- SrAg6O4 (Pnna, orthorhombic): r²SCAN shifted to the HSE06 gap refractive index at 589 nm (along a) 2.70, refractive index at 589 nm (along b) 2.76, refractive index at 589 nm (along c) 2.71